Calculated properties

Calculations on tetragonal Al:HfO2 (space group P42/nmc) with 6.25% Al on the cation sublattice, 1.56% compensating vacancies on the O sublattice and sequential dopant filling of adjacent cation layers perpendicular to the polar phase's c axis (stress-free, Hf30Al2O63 cell) with r2SCAN+rVV10 (remark: not checked against measurements; the tetragonal cell is distorted, and is tetragonal only on average) yield a shortest lattice parameter of the pseudocubic cell of 5.042 Å, an intermediate pseudocubic lattice parameter of 5.065 Å and a pseudocubic long-axis length of 5.152 Å.
With LDA, we obtain for monoclinic (P21/c) HfO2 with Al on 3.12% of cation sites and F on 1.56% of anion sites (stress-free, one quasi-random Hf31AlO63F cell) (remark: not checked against measurements) a shortest lattice parameter of the pseudocubic cell of 5.044 Å, an intermediate pseudocubic lattice parameter of 5.123 Å and a pseudocubic long-axis length of 5.223 Å.
With r2SCAN+rVV10, we obtain for tetragonal (P42/nmc) HfO2 with Mg on 3.12% of the cation sites and compensating vacancies on 1.56% of the O sites (clamped to the polar phase's (111) plane at -1% biaxial strain, in its own lowest orientation, one quasi-random Hf31MgO63 cell) (remark: not checked against measurements; the tetragonal cell is distorted, and is tetragonal only on average) a shortest lattice parameter of the pseudocubic cell of 5.067 Å, an intermediate pseudocubic lattice parameter of 5.069 Å and a pseudocubic long-axis length of 5.129 Å.
With PBEsol, we obtain for monoclinic (P21/c) Hf0.5Zr0.5O2 with Al on 12.5% and Ge on 6.25% of cation sites and compensating vacancies on 3.12% of O sites (stress-free, one quasi-random Hf13Zr13Al4Ge2O62 cell) (remark: not checked against measurements) a shortest lattice parameter of the pseudocubic cell of 5.078 Å, an intermediate pseudocubic lattice parameter of 5.110 Å and a pseudocubic long-axis length of 5.264 Å.